NaLaMgWO6 [C2/m], (021) surface
functional: r²SCAN
γ_surf: 1.10 J m-2

Ir3Ge2 [Cmcm], (130) surface
functional: r²SCAN
remark: on (130), next to Ir
r2SCAN E_act for H2O_ads dissociation: 0.79 eV
dissociative chemisorption energy of H2O with fragments on neighbouring sites at the r²SCAN level: -0.85 eV
r2SCAN transition-state energy for H2O dissociation: -0.047 eV